First-principles data

methylated amorphous SiO2 (a model of SiOCH), with 2.8 Si-CH3 and 1.4 OH per nm², reaction OH* + Hacac → acac* + H2O (Hacac = acetylacetone (enol)), 1.45 nm² cell
functional: r2SCAN+rVV10
remark: this method missed its lab check on barriers; a higher saddle may lie on the way; a lower path may exist; one patch of a glass that a learned potential made; the slab may have a lower form
reaction barrier from the adsorbed state: 1.32 eV
ΔETS (vs. separated reactants): 0.47 eV